Within r²SCAN on r²SCAN+rVV10 geometries, a free-standing (-111) film of 6 cation layers cut from monoclinic (P21/c) Hf0.5Zr0.5O2 (Hf and Zr in alternate planes, with 2 H2O taken up on each face, doped with 1 Ti for Hf per 44 Å² cell, dopants in the outermost cation layer at the face with the higher vacuum level before doping) (remark: not checked against measurements; sensitive to the arrangement of H) is found to have a vacuum-level step of the doped film minus that of the undoped film (each as the originally higher-level face minus the other) of 0.12 eV.
Within LDA on r²SCAN+rVV10 geometries, a free-standing (111) film of 6 cation layers cut from polar orthorhombic (Pca21) HfO2 (polar axis c, 1×2 cell, with 2 × (OH⁻ added on the positive face and H⁺ added on the negative face), doped with 2 Y for Hf and 1 O vacancy per 90 Å² cell, dopants in the outermost cation layer at the polarization's positive face) (remark: not checked against measurements; sensitive to the arrangement of H) is found to have a vacuum-level step change ΔΔE_vac (doped minus undoped, positive minus negative side of the polarisation) of -0.02 eV.